Calculated properties

Calculations on In0.1875Ga0.8125As/In0.375Ga0.625As on In0.375Ga0.625As(001) with HSE06 with spin–orbit coupling yield a conduction-band edge of In₀.₃₇₅Ga₀.₆₂₅As above that of In₀.₁₈₇₅Ga₀.₈₁₂₅As of -0.102 eV, a valence-band edge of In₀.₁₈₇₅Ga₀.₈₁₂₅As above that of In₀.₃₇₅Ga₀.₆₂₅As of 0.044 eV, a calculated band gap of In₀.₁₈₇₅Ga₀.₈₁₂₅As of 0.801 eV and a calculated band gap of In₀.₃₇₅Ga₀.₆₂₅As of 0.743 eV. With r2SCAN, we obtain for PtSi(110)/Si₀.₅Ge₀.₅(111) interface with Bi substituted for Ge or Si (1.25 × 10¹⁴ atoms per square centimeter) (remark: the Fermi level reaches a band edge; a lone dopant may differ; an idealized interface; this method failed its lab check) an electron Schottky barrier height of 0.61 eV and a hole barrier height of -0.02 eV.